Simulation summary

CaCo2Ga3 [Cmcm]
functional: DFT-PBEsol
density of states within about 0.4 eV of the Fermi level: 0.685 states/eV per atom